According to DFT-r2SCAN, the (101) face of Li₁₄Mg₄Cd₂ZnSi₇Te₂₈ [I4̄] (remark: perhaps lowered by a distortion) has a surface energy of 0.44 J/m².